Calculated properties

Crystal, Symmetry, Case, Method, Remark, Isotropic ⁹¹Zr HFCC [MHz]
monoclinic ZrO2, P21/c, "Cl on O's site next to interstitial F, charge -1, spin 1/2, on the O site with 3 Zr at a mean 2.09 Å, about C1 symmetry, nucleus: Zr with 6 O at 2.12 to 2.30 Å and 1 Cl at 2.48 Å, with the most spin", r2SCAN on HSE06 geometries, "hardly checked against measurements for such a metal; much of the isotropic part may be the PAW potential's error; the isotropic part is numerically unsure by about 3 MHz; the orbital term is left out, and may be large; the isotropic part lacks core polarization; in a test radical the isotropic part was over 25% off the all-electron value", 60.9